Cd3ZnO4 (C2/m), (010) surface, 4.9 Å film
functional: r2SCAN+D4
electron affinity: 4.62 eV

δ-CdI2O6, freestanding sheet, 1 layer
functional: PBE+D3(BJ)
electron affinity: 2.95 eV

CdZnSSe (11-20) surface (P3m1, No. 156), 4.1 Å film
functional: revPBE
electron affinity: 3.48 eV

Ge5Si2C3 (11-20) surface (R3m, No. 160), 6.9 Å film
functional: DFT-LDA
electron affinity: 4.54 eV

LiInTe2 (11-20) surface (P3m1, No. 156), 11.3 Å film
functional: GGA-PBEsol
electron affinity: 4.45 eV

zinc blende GaN (110) surface, 7.9 Å film
functional: GGA-PBEsol
electron affinity: 4.25 eV
experiment: GaN (P63mc): electron affinity 4 eV

Ga3AlAs4 (11-20) surface (P3m1, No. 156), 8.0 Å film
functional: DFT-LDA
electron affinity: 3.95 eV

r-BN, freestanding sheet, 3 layers
functional: DFT-LDA
remark: doubtful
electron affinity: 1.76 eV
experiment: BN (cubic, F-43m): electron affinity -0.3 eV

zinc-blende GaSb (F-43m), (110) surface, 13.0 Å film
functional: rSCAN
electron affinity: 4.11 eV
experiment: electron affinity 4.06 eV (single crystal, (110) face, photoelectric threshold minus gap)

TiO2-B (001) surface, 12.7 Å film
functional: GGA-PBEsol
electron affinity: 4.51 eV
experiment: TiO2 (phase not stated): electron affinity 4.2 eV (approximate, solar cell photoanode)

ZrTiO4 (110) surface (Pmc2_1, No. 26), 3.6 Å film
functional: GGA-PBEsol
electron affinity: 3.65 eV

PbSeO3 (P21/m), sheet, 1 layer
functional: DFT-LDA
electron affinity: 2.44 eV